Calculated properties

When Sc3InO [Pm-3m] is calculated with vdW-DF2, the formation energy per atom is -1.54 eV atom⁻¹.